Simulation summary

Rh7Ni3 (space group C2/m)
functional: r2SCAN
mean net atomic charge of Ni from Bader analysis: 0.24 e
mean net atomic charge of Rh from Bader analysis: -0.10 e

CaSb2O9P2 (space group Pnma)
functional: r2SCAN
mean net atomic charge of Ca from Bader analysis: 1.69 e
mean net atomic charge of Sb from Bader analysis: 2.07 e
mean net atomic charge of P from Bader analysis: 3.86 e
mean net atomic charge of O from Bader analysis: -1.50 e

ErMoO4Br (space group P-1)
functional: r2SCAN
mean net atomic charge of Er from Bader analysis: 2.25 e
mean net atomic charge of Mo from Bader analysis: 2.78 e
mean net atomic charge of O from Bader analysis: -1.08 e
mean net atomic charge of Br from Bader analysis: -0.70 e

Cs2Sb4S7 (space group P21/c)
functional: r2SCAN+rVV10
mean net atomic charge of Cs from Bader analysis: 0.82 e
mean net atomic charge of Sb from Bader analysis: 1.19 e
mean net atomic charge of S from Bader analysis: -0.91 e